formula, system, functional, remark, Fermi level with the valence band maximum set to zero [eV], optical band gap widening [eV], optical m* for n-type carriers [mₑ], Drude plasma frequency [eV]
"substitutionally Al-doped w-CdS (P6₃mc), Al_Cd at 1.39% site fraction of the Cd sublattice, 2.8×10²⁰ cm⁻³", "without spin-orbit coupling, r2SCAN+rVV10 cell size and shape kept as before doping, periodically spaced neutral dopants", r2SCAN, the same calculation in HSE06 missed its lab check, 2.328, 0.759, 0.305, 1.12